compound  symmetry  system  functional  result
MgZn₂Zr  P4/mmm, tetragonal  -  GGA-PBEsol  density of states within about 0.2 eV of the Fermi energy 0.518 states/eV per atom; Fermi velocity averaged over the Fermi surface 5.122 10⁵ m/s; Hill shear modulus 40.87 GPa; Hill Young's modulus EH 104.9 GPa; elastic stiffness constant C11 110.1 GPa; elastic stiffness constant C12 67.17 GPa
ordered GdInSe₂.₅S₀.₅  Cm, monoclinic  -  r²SCAN0  computed band gap 1.88 eV
F₆LiRu  P312, trigonal  under biaxial strain of +3% in the (11-20) plane, other dimensions fixed  PBEsol+DMFT  largest local d moment surviving at long times in the paramagnet 2.606 Bohr magnetons; largest instantaneous d-electron local moment 2.834 Bohr magnetons
Cs2Ca2AsP  P4mm  -  PET-OMAD-S (machine-learned potential)  elastic stiffness constant C44 7.34 GPa; Poisson's ratio (Voigt–Reuss–Hill average) 0.278; longitudinal acoustic velocity (polycrystalline average) 3.259 km/s; transverse acoustic velocity vT in polycrystalline form 1.806 km/s; elastic-constant Debye temperature TD 183.8 K